Compound  Symmetry  Method  Energy of mixing from CdSe and CdS in the F-43m structure [meV/atom]
tetragonal Cd$_2$SeS  P$\bar{4}$m2, no. 115  PBE+D3  5.485